DFT results

1. Ca2Sc2AlZn7 [P21], middle pair: r²SCAN shortest Al–Al distance 4.641 Å